Simulation summary

[HSE06-D3(BJ)//r2SCAN+rVV10] (101)-oriented alpha-cristobalite SiO2 with a silanol number of 4.9 OH/nm2 (all single silanols), reaction O-H* + SiCl4 + pyridine → O-SiCl3* + pyridine·HCl (first ligand exchange), simulation box cross-sectional area: 1.63 nm2 (remark: not checked against measurements): co-adsorption energy of both molecules before reaction (negative if bound) = -1.47 eV, reaction energy (from the separated reactants to the separated products) = -0.93 eV, reaction energy (from the separated reactants to the separated products, at the best site found) = -1.12 eV, reaction energy (from the separated reactants to the adsorbed products, before desorption) = -2.24 eV, desorption energy of the gaseous product = 1.31 eV